DFT results

Task: estimate the optB88-vdW result for ZrSSe (P3m1) (+1.2% uniaxial strain along [11-20]).
Answer: lowest optical phonon at the zone centre (negative if imaginary) 108.7 cm⁻¹

Task: estimate the DFT (LDA) result for D019 yttrium trialuminide (P6_3/mmc, No. 194) ((0001) biaxial strain, ε = -3.6%).
Answer: lowest optical phonon at the zone centre (negative if imaginary) 143.9 cm⁻¹

Task: estimate the PET-MAD-S 1.6 (machine-learned potential) result for NbSi4C5 (P3m1, No. 156).
Answer: lowest optical phonon at the zone centre (negative if imaginary) 100.1 cm⁻¹

Q: What does DFT-PBEsol give for InGaAl2N4 (I-4) (at 2.5 GPa)?
A: The lowest optical phonon at the zone centre (negative if imaginary) is 175.1 cm⁻¹ and the mean electronic relative permittivity is 5.631.

Task: estimate the MACE-MPA-0 (machine-learned potential) result for NaLaHf2O6 (Amm2, No. 38).
Answer: lowest optical phonon at the zone centre (negative if imaginary) -48.09 cm⁻¹

Task: estimate the PET-OMat-S (machine-learned potential) result for Au4Al5Sn3 (P-42m, No. 111).
Answer: lowest optical phonon at the zone centre (negative if imaginary) 55.45 cm⁻¹

Q: What does GFN1-xTB (tight binding) give for InAl2As3 (P3m1, No. 156) (+2.4% strain along [0001], no Poisson relaxation)?
A: The lowest optical phonon at the zone centre (negative if imaginary) is 11.49 cm⁻¹.

Task: estimate the DFT-r2SCAN result for smithsonite (zinc(II) carbonate) (R-3c, No. 167) ((0001) biaxial strain, ε = -0.8%).
Answer: lowest optical phonon at the zone centre (negative if imaginary) 157.0 cm⁻¹, mean electronic relative permittivity 3.235, long-wavelength refractive index (mean over directions) 1.799 and birefringence (extraordinary less ordinary index) -0.218
Measurements on unstrained ZnCO3 (R-3c) find a refractive index of 1.7. Measurements on unstrained ZnCO3 (smithsonite, R-3c) find a size of the birefringence of 0.227 (at 589 nm).

Task: estimate the DFT-PBE result for rutile titania (P4_2/mnm, No. 136) ((001) biaxial strain, ε = -0.75%).
Answer: lowest optical phonon at the zone centre (negative if imaginary) -71.68 cm⁻¹, mean electronic relative permittivity 7.967 and long-wavelength refractive index (mean over directions) 2.822
As measured, unstrained TiO2 (rutile, P42/mnm) has an electronic permittivity of 7 and a refractive index of 2.616 (at 589 nm, lower of two principal indices).

Task: estimate the PET-MAD-S 1.6 (machine-learned potential) result for La2AsF2Cl (P4mm, No. 99).
Answer: lowest optical phonon at the zone centre (negative if imaginary) 63.85 cm⁻¹

Task: estimate the PET-OMat-S (machine-learned potential) result for Ni3CoAl6 (P3m1, No. 156).
Answer: lowest optical phonon at the zone centre (negative if imaginary) 109.0 cm⁻¹

Q: What does DFT-PBEsol give for B2NP (R3m, No. 160)?
A: The lowest optical phonon at the zone centre (negative if imaginary) is 289.3 cm⁻¹.

Q: What does Tersoff (force field) give for high cristobalite (silicon dioxide) ((111) biaxial strain, ε = +1%)?
A: The lowest optical phonon at the zone centre (negative if imaginary) is -257.7 cm⁻¹.

Task: estimate the SevenNet-0 (machine-learned potential) result for SiP2O7 (silicon diphosphate) (P6_3/m, No. 176) ((0001) biaxial strain, ε = +1.5%).
Answer: lowest optical phonon at the zone centre (negative if imaginary) 86.43 cm⁻¹

Q: What does DFT-r2SCAN give for ZrO2 (P42/nmc) (at 1.5 GPa)?
A: The lowest optical phonon at the zone centre (negative if imaginary) is 112.2 cm⁻¹, the mean electronic relative permittivity is 5.085, the long-wavelength refractive index (mean over directions) is 2.255 and the birefringence (extraordinary less ordinary index) is -0.125.
Measurements on ZrO2 (baddeleyite, P21/c) at ambient pressure find a size of the birefringence of 0.07 (greatest minus least index). Measurements on ZrO2 (tetragonal, P42/nmc) find a refractive index of 2.05 (film, visible region, approximate). Measurements on ZrO2 (tetragonal, P42/nmc) at ambient pressure find an electronic permittivity of 4.9 (average over directions).

Task: estimate the GFN1-xTB (tight binding) result for TiS2 (titanium(IV) sulfide) (P-3m1, No. 164) ((0001) biaxial strain, ε = +2.4%) (remark: doubtful: it relaxed to a cell whose proportions differ from the given one's by over 8%).
Answer: lowest optical phonon at the zone centre (negative if imaginary) 209.9 cm⁻¹

Q: What does PET-OMat-S (machine-learned potential) give for MgMn2Se3 (Cmcm, No. 63)?
A: The lowest optical phonon at the zone centre (negative if imaginary) is 59.65 cm⁻¹.

Q: What does optB88-vdW give for anti-NiAs-type niobium mononitride (under uniaxial strain of +2% in the [0001] direction)?
A: The lowest optical phonon at the zone centre (negative if imaginary) is 170.2 cm⁻¹.

Task: estimate the MACE-MPA-0 (machine-learned potential) result for GeSi9 (I-4m2).
Answer: lowest optical phonon at the zone centre (negative if imaginary) 96.80 cm⁻¹

Q: What does PET-MAD-S 1.6 (machine-learned potential) give for ordered Si0.5Ge0.5 (P3m1, No. 156) (external pressure of 4 GPa)?
A: The lowest optical phonon at the zone centre (negative if imaginary) is 59.37 cm⁻¹.

Task: estimate the PET-OMat-S (machine-learned potential) result for BeGeP2 (I-42d) (+3% uniaxial strain along [001], other dimensions held).
Answer: lowest optical phonon at the zone centre (negative if imaginary) 139.0 cm⁻¹

Q: What does SevenNet-l3i5+D3(BJ) (machine-learned potential) give for In8Te3Se3S2 (Pm)?
A: The lowest optical phonon at the zone centre (negative if imaginary) is 16.01 cm⁻¹.

Task: estimate the PET-MAD-S 1.6 (machine-learned potential) result for PbPtCo2O4 (P2/m, No. 10).
Answer: lowest optical phonon at the zone centre (negative if imaginary) 28.10 cm⁻¹

Q: What does rigid-ion Morse (force field) give for Cu2O (Pn-3m) (-1.2% biaxial strain in the (111) plane)?
A: The lowest optical phonon at the zone centre (negative if imaginary) is -45.63 cm⁻¹.

Q: What does DFT (LDA) give for Sc2Ge2Te5 (P-3m1, No. 164) ((0001) biaxial strain, ε = -2%)?
A: The lowest optical phonon at the zone centre (negative if imaginary) is 39.48 cm⁻¹.

Task: estimate the DFT-PBE result for RuSi2 (Fm-3m).
Answer: lowest optical phonon at the zone centre (negative if imaginary) 248.8 cm⁻¹

Q: What does DFT-PBEsol give for SrCaPCl (P4/mmm, No. 123)?
A: The lowest optical phonon at the zone centre (negative if imaginary) is 91.18 cm⁻¹.

Q: What does DFT-r2SCAN give for SbSe3 (P4/mmm, No. 123) (sheared by +1.8% between the [001] and [100] axes)?
A: The lowest optical phonon at the zone centre (negative if imaginary) is 42.78 cm⁻¹.

Q: What does DFT-PBE give for LiPd (P-6m2, No. 187)?
A: The lowest optical phonon at the zone centre (negative if imaginary) is 193.3 cm⁻¹.

Q: What does PET-OMAD-S (machine-learned potential) give for ordered Zr0.5Hf0.5Si (Pmmn, No. 59)?
A: The lowest optical phonon at the zone centre (negative if imaginary) is -114.3 cm⁻¹.

Q: What does DFT-PBE give for WSO6 (P4mm, No. 99)?
A: The lowest optical phonon at the zone centre (negative if imaginary) is -159.0 cm⁻¹.

Task: estimate the PET-OMat-S (machine-learned potential) result for NbMoCr2N2 (P4mm).
Answer: lowest optical phonon at the zone centre (negative if imaginary) 128.7 cm⁻¹